Calculated properties

[r²SCAN+U] ZnCrO(PO4) [C2/c]: cell volume per atom = 11.2 A^3/atom
[r²SCAN+rVV10] Mg2ZnP2 [P3m1]: ρ_calc = 3.22 g/cc, E_hull (compound itself excluded from the hull) = 12 meV per atom, cohesive energy Ec = 3.12 eV atom⁻¹